[DFT (PBEsol)] D022 VPd3 (space group I4/mmm): density of states within about 0.2 eV of the Fermi level = 0.834 states/eV per atom, mean Fermi velocity = 2.910 10⁵ m/s, spin polarisation near the Fermi level = 20.20 %, largest spin moment on one atom = 0.337 μB
[TM] cubic Al1 Co3 (space group Fm-3m): density of states within about 0.2 eV of the Fermi level = 0.916 states/eV per atom, mean Fermi velocity = 2.864 10⁵ m/s, spin polarisation near the Fermi level = -58.63 %, largest spin moment on one atom = 1.791 μB
[r2SCAN meta-GGA] monoclinic Mo1 Si4 Ti1 (space group C2/m): density of states within about 0.2 eV of the Fermi level = 0.305 states/eV per atom, Drude plasma energy (mean over directions) = 4.804 eV, resistivity times mean free path, ρλ (mean over directions) = 14.18 10⁻¹⁶ Ω m²
[optB88-vdW] cubic Pd3 Zr1 (space group Pm-3m): density of states within about 0.2 eV of the Fermi level = 0.436 states/eV per atom, mean Fermi velocity = 2.547 10⁵ m/s